compound & space group & case & functional & mean outward shift of the defect site's first shell of neighbours [Å] & largest shift of a host atom [Å] \\
\hline
trigonal NbMo2S3Se3 & P3m1, #156 & neutral S antisite on the Mo site (S_Mo) (site 1 of 2), calculated in a cell of 36 atoms & PBE+D3(BJ) & 0.078 & 0.125 \\
monoclinic Hf2N2O & C2/m, #12 & neutral Hf vacancy (V_Hf) (next to 4 N and 3 O), calculated in a cell of 30 atoms & DFT (PBEsol) & 0.048 & 1.113 \\
B6P & R-3m & neutral B vacancy (next to 6 B), 28-atom cell & DFT (PBE) & 0.039 & 0.251 \\
ZrTiN2 & R-3m & neutral Zr vacancy, 28-atom cell & DFT (PBEsol) & 0.037 & 0.128 \\
tetragonal MgNiH2 & P4/mmm, #123 & neutral Ni vacancy (V_Ni), 32-atom supercell, +1% in-plane biaxial strain, (001)-oriented in the ordered crystal's frame & DFT (PBEsol) & 0.064 & 0.158 \\
cubic GeSi7 & P-43m, #215 & neutral Si vacancy (V_Si) (next to 4 Si), calculated in a cell of 32 atoms & DFT (PBE) & -0.291 & 0.448 \\
monoclinic InGa3As2P2 & Pm, #6 & neutral In antisite on the Ga site (In_Ga) (site 2 of 6), calculated in a cell of 32 atoms & DFT (PBEsol) & 0.139 & 0.166 \\
tetragonal Sr2TiRuO6 & I4/m, #87 & neutral Ti antisite on the Sr site (Ti_Sr), calculated in a cell of 30 atoms & DFT (PBE) & -0.101 & 1.345 \\